Simulation summary

Q: What does DFT-r2SCAN give for the (101) surface of CaCo2Si2 in I4/mmm (ending in Si over Co)?
A: The surface energy σ is 1.99 J m-2.

Q: What does DFT-r2SCAN give for hexagonal InGaO3 (10-10) (outermost layer GaO2, subsurface In2O2)?
A: The surface energy σ is 1.20 J m-2.

Q: What does DFT-r2SCAN give for Zr6ON (0001) in R-3 (outermost layer a half-occupied layer of O, subsurface 3 Zr)?
A: The surface energy σ is 1.85 J m-2.

Q: What does DFT-r2SCAN give for NiAs-type NiTe (10-11) (outermost layer a half-occupied layer of Ni, subsurface Te)?
A: The surface energy σ is 0.29 J m-2.

Task: estimate the DFT-r2SCAN result for SrLaMgTaO6 (010) in Pc (outermost layer 2 O, subsurface SrMgTaO).
Answer: surface energy σ 1.38 J m-2

Q: What does r2SCAN+rVV10 give for SrRhSb (10-1) in P21/c (outermost layer Rh, subsurface SrSb)?
A: The surface energy σ is 0.93 J m-2.

Q: What does r2SCAN+U give for the (010) surface of Ca2MoO4 in Pbca (ending in O over Ca)?
A: The surface energy σ is 1.10 J m-2.

Task: estimate the DFT-r2SCAN result for the (001) surface of Pd8In2Se in P4/mmm (ending in half a plane of Se over 2 Pd).
Answer: surface energy σ 0.91 J m-2

Q: What does r2SCAN+rVV10 give for CsGdSiS4 (011) in P212121 (outermost layer a half-occupied layer of S, subsurface a half-occupied layer of Gd, S, Si, a half-occupied layer of S and S)?
A: The surface energy σ is 0.39 J m-2.

Q: What does DFT-r2SCAN give for rhombohedral NaN3 (11-20) (outermost layer NaN3, subsurface NaN3)?
A: The surface energy σ is 0.25 J m-2.

Q: What does DFT-r2SCAN give for BaB4O7 (101) in Pnma (outermost layer B2O3, subsurface BaO2)?
A: The surface energy σ is 0.64 J m-2.

Task: estimate the DFT-r2SCAN result for ThCr2Si2-type PrNi2As2 (101) (outermost layer As, subsurface Ni).
Answer: surface energy σ 1.07 J m-2

Q: What does DFT-r2SCAN give for wurtzstannite Cu2ZnGeS4 (120) (outermost layer CuS, subsurface ZnS and CuS)?
A: The surface energy σ is 0.33 J m-2.

Task: estimate the DFT-r2SCAN result for the (100) surface of Tb3Cu3Sb4 in I-43d (ending in half a plane of Tb2Cu2 over 2 Sb).
Answer: surface energy σ 1.23 J m-2

Q: What does DFT-r2SCAN give for Ba2La3Si3O12F (10-11) in P63/m (outermost layer a half-occupied layer of O, subsurface a half-occupied layer of La, O, a half-occupied layer of O and Si)?
A: The surface energy σ is 1.02 J m-2.

Q: What does DFT-r2SCAN give for y-Y2Si2O7 (001) (outermost layer a half-occupied layer of Y, subsurface O and 2 O)?
A: The surface energy σ is 1.59 J m-2.